DFT results

Task: estimate the r²SCAN result for ordered Si0.5Sn0.5 [Cm] (shear strain of +4.5% between the [100] and [010] directions).
Answer: computed band gap 0.0 eV

Task: estimate the revPBE+D3(BJ) result for NaOH [Pbcm].
Answer: computed band gap 3.8 eV

Experimentally, BaTiO3 (Pm-3m) at ambient pressure has a band gap of 3.41 eV (thermal gap from high-temperature equilibrium conductivity (above 600 C), conductivity minimum vs PO2).
Task: estimate the PBEsol+U result for cubic perovskite BaTiO3 (optimized at 4 GPa from an initial Imma geometry).
Answer: computed band gap 2.1 eV

Q: What does GLLB-SC give for ordered Hf0.25Ti0.75O2 [Cmmm]?
A: The computed band gap is 4.0 eV.

Task: estimate the GGA-PBE result for In2Si2O7 [C2/m].
Answer: computed band gap 2.5 eV

Experiment gives HgGa2S4 (I-4) a band gap of 2.79 eV (300 K, data interpreted as indirect gap, unpolarized, optical measurements).
Q: What does HSE06@PBE give for defect chalcopyrite HgGa2S4?
A: The computed band gap is 2.6 eV.

Q: What does revPBE give for alpha-LiAlO2 [R-3m] (+1% biaxial strain in the (11-20) plane)?
A: The computed band gap is 6.8 eV.

Task: estimate the r²SCAN result for Ti3MoSi8 [Amm2].
Answer: computed band gap 0.0 eV

Q: What does GGA-PBE give for sodium iron nickel oxide (Na3Fe3NiO8) [R-3m] (biaxially strained by +0.8% in the (0001) plane) (remark: doubtful)?
A: The computed band gap is 0.0 eV.

Q: What does GGA-PBE give for ordered RuGe0.25Si0.75 [P21] (at the lattice parameters of Co4GeSi3)?
A: The computed band gap is 0.2 eV.

Task: estimate the HSE03 result for CuAu-ordered Ga0.5Al0.5N.
Answer: computed band gap 4.0 eV

Task: estimate the GGA-PBE result for rubidium indium telluride (RbInTe2) [I4/mcm].
Answer: computed band gap 1.2 eV